DFT results

formula  system  functional  remark  result
SiH3SiH2 adsorbed on Si-terminated tetragonal WSi2(112) precovered with 14.5 F per nm²  1.24 nm² cell  rev-vdW-DF2  the surface itself rearranges; the layer rearranges into a higher form than its reference, and a lower one may exist; the layer has a lower arrangement that the search missed; may include a further rebuilding of the surface  nearest-neighbour distance from adsorbate Si to surface Si 2.40 Å; r_max(Si–H), adsorbate-internal bonds 1.50 Å; Si–Si bond distance in the adsorbate 2.35 Å
SiH3SiHSiH3 adsorbed on Co/Si-terminated CoSi(100) precovered with 3.2 Me-amd per nm²  1.56 nm² cell, Me-amd: N,N'-dimethylacetamidinate  rev-vdW-DF2  the layer has a lower arrangement that the search missed  nearest-neighbour distance from adsorbate Si to surface Si 2.31 Å; shortest interfacial Si–Co bond, adsorbate Si to surface Co 2.38 Å; shortest interfacial H–Co bond, adsorbate H to surface Co 1.62 Å; r_max(Si–H), adsorbate-internal bonds 1.66 Å; maximum Si–Si bond distance in the adsorbate 2.36 Å